Task: estimate the PBEsol ΔSCF on r2SCAN geometries result for an O self-interstitial in monoclinic ZrO2 (charge +2, atom: Zr with 8 O at 2.05 to 2.29 Å, 2.3 Å from the defect) (remark: such values missed their lab check, which had only other elements).
Answer: ΔE_B(Zr 3d) relative to the perfect crystal 0.57 eV

Q: What does r2SCAN ΔSCF give for a vacancy on the O sublattice in hafnium zirconium oxide HfZrO4 (Pc, No. 7) (polar orthorhombic phase, Hf and Zr in alternate (001) planes, charge -2, on the O site with 2 Hf at 2.13 to 2.25 Å and 2 Zr at 2.13 to 2.26 Å, atom: Zr with 6 O at 2.09 to 2.51 Å, 2.0 Å from the defect) (remark: such values missed their lab check, which had only other elements; less sure, as charge may have moved towards the hole)?
A: The ΔE_B(Zr 3d) relative to the perfect crystal is -2.69 eV and the final-state relaxation contribution to the Zr 3d BE shift from the perfect-lattice value is -1.02 eV.

Q: What does PBEsol ΔSCF on HSE06 geometries give for a Zr atom (bonded to 7 O at 2.09 to 2.64 Å and 1 H at 2.15 Å; bonded to the added H; 3.6 Å into the orthorhombic Hf0.5Zr0.5O2 from the interface) at interstitial H (charge -1; 4.1 Å into the orthorhombic Hf0.5Zr0.5O2 from the interface) in a stack of orthorhombic Hf0.5Zr0.5O2(100) slab supported on non-crystalline SiO2 (remark: atoms' shifts narrowly missed their lab check; one small model of the interface; the alloy is an ordered stand-in)?
A: The Zr 3d core-level shift relative to the same atom in the defect-free structure is -0.17 eV, the initial-state part of the defect-induced Zr 3d BE shift (same atom, with vs. without the defect) is -0.04 eV and the final-state term of ΔE_B(Zr 3d) relative to the same atom in the defect-free model is -0.13 eV.